DFT-LDA run on Mo4S3Se4Te [P3m1] finished: enthalpy of formation = -0.79 eV/atom